DFT results

- ZnCdO$_{2}$ in P3m1: PBEsol+U atomic volume 14 Å³/atom